Formula & Space group & Functional & Remark & Result \\
\hline
LaYN2 & P4/mmm & r2SCAN & - & energy given off on taking up solid Cu 0.00 eV per Cu atom; mass that the first step takes up as Cu 0.0 % \\
ScZrN2 & R-3m & r2SCAN & - & energy given off on taking up solid Cu 0.00 eV per Cu atom; mass that the first step takes up as Cu 0.0 % \\
trigonal Sc₂Ti₄O₉ & No. 165 & r2SCAN & - & energy given off on taking up solid Cu 0.00 eV per Cu atom; mass that the first step takes up as Cu 0.0 % \\
tetragonal ZrNi₂Si₃ & No. 139 & r2SCAN & - & energy given off on taking up solid Cu 0.19 eV per Cu atom; mass that the first step takes up as Cu 10.8 % \\
CaWN3 & C2/m & r2SCAN & - & energy given off on taking up solid Cu 0.00 eV per Cu atom; mass that the first step takes up as Cu 0.0 % \\
YTaN2 & Pnma & r2SCAN & - & energy given off on taking up solid Cu 0.00 eV per Cu atom; mass that the first step takes up as Cu 0.0 % \\
tetragonal AlTiN₂ & No. 123 & r2SCAN & the crystal is unstable & energy given off on taking up solid Cu 0.41 eV per Cu atom \\
hexagonal ZnMoN₂ & No. 186 & r2SCAN & the crystal is unstable & energy given off on taking up solid Cu 0.32 eV per Cu atom \\
monoclinic Sc₈ZrN₆ & No. 12 & r2SCAN & the crystal is unstable & energy given off on taking up solid Cu 3.01 eV per Cu atom \\
BaNi2Si2 & Cmcm & r2SCAN & - & energy given off on taking up solid Cu 0.00 eV per Cu atom; mass that the first step takes up as Cu 0.0 % \\